1. p(2×2)-reconstructed Si(100) (initially bare, buckled dimers) after an uptake of 13.5 F atoms nm⁻², one impact of a neutral 15 eV Ar atom, incident along the normal, on a line that passes 0.72 Å from F 1.0 Å above the top and 1.81 Å from Si 0.2 Å below the top, slab at 0 K: r²SCAN (remark: not checked against measurements; one trajectory, not a mean) lasting energy change (of the relaxed slab and whatever left it, at rest, over the untouched slab and the free projectile) 1.87 eV
2. clean m-HfO2(-111), one impact of a neutral 50 eV Ar atom, incident at 75° from the normal, on a line that passes 0.52 Å from O at the top and 1.84 Å from Hf 0.9 Å below the top, slab at 0 K: r²SCAN+rVV10 on r²SCAN geometries (remark: not checked against measurements; one trajectory, not a mean; too near zero to tell its sign) lasting energy change (of the relaxed slab and whatever left it, at rest, over the untouched slab and the free projectile) -0.01 eV